DFT results

When the point defect V_Al⁰ (site 4 of 4) in Al₃P₂As (P4̄m2) (periodic cell with 48 atoms) is calculated with DFT (PBEsol) (remark: doubtful), the net spin moment of the cell is 0.166 μB and the largest spin moment on one atom is 0.017 μB. When the (100) surface of Rb2K2OBr2 (I4/mmm) (10.3 Å film) is calculated with r2SCAN meta-GGA, the surface energy is 0.2 J/m². We ran optB86b-vdW on a neutral B interstitial in CoAl11 (P-3m1) (48-atom cell) and found that its density of states within about 0.4 eV of the Fermi level is 0.466 states/eV per atom, its spin polarisation near the Fermi level is -8.52 % and its largest spin moment on one atom is 0.552 μB. We ran r2SCAN meta-GGA on a (010) slab of NbW₃Mo₈ intermetallic (Cmmm) (thickness t = 9.4 Å) and found that its work function is 4.1 eV. We ran optB86b-vdW on the hafnium titanium zinc nitride HfTiZnN (Cmcm) (remark: doubtful: it includes the strain energy of another functional's geometry) and found that its formation energy is -1.2 eV per atom. When the point defect Se_As in a sheet of AsP₃ (1 of 12 replaced) is calculated with TASK, the net spin moment of the cell is 1 μB and the largest spin moment on one atom is 0.348 μB. We ran r2SCAN meta-GGA on the (10-10) surface of Ti3MoRh2 (P-3m1) (3.8 Å film) and found that its work function is 3.9 eV. We ran HSE06 hybrid DFT on Si substituting for As (site 1 of 3) in Y2IrNi3As4 (P-4m2) (1 in 16) and found that its density of states within about 0.4 eV of the Fermi level is 0.322 states/eV per atom. We ran HISS on a (110) slab of Y₄AgZn intermetallic (P4/mmm) (thickness t = 12.5 Å) and found that its work function is 3.0 eV. When a (010) slab of copper mercury oxide CuHgO₂ (C2/m) (thickness t = 6.0 Å) is calculated with DFT (PBEsol), the surface energy is 1.2 J/m². We ran MACE-MPA-0 (machine-learned potential) on a (101̄0) slab of Rh₇Ni₂ intermetallic (P3̄1m) (thickness t = 7.9 Å) and found that its surface energy is 2.2 J/m². We ran DFT (PBEsol) on Cd substituting for Bi in FeBi2 (I4/mcm) (1 in 16) (remark: doubtful) and found that its net spin moment of the cell is 18.55 μB.